Simulation summary

Hf3TeS2H3Br3 [Cm] was studied in RPA@r2SCAN, where its energy of mixing from HfSHBr and HfTeHBr in the R3m structure equals 6.937 meV/atom.